crystal  symmetry  case  theory  result
UAsTe  P4/nmm, No. 129  neutral vacant U site, calculated in a cell of 24 atoms  EV93  N(E) within ~0.4 eV of EF 1.443 states/eV per atom; electron spin polarization in an energy window around EF 80.65 %; net magnetic moment of the simulation cell (spin only) 14.25 μ_B; largest local magnetic moment (spin contribution) 2.110 μ_B
Ta2Pd9Ga  P4/mmm  -  AM05  N(E) within ~0.4 eV of EF 0.714 states/eV per atom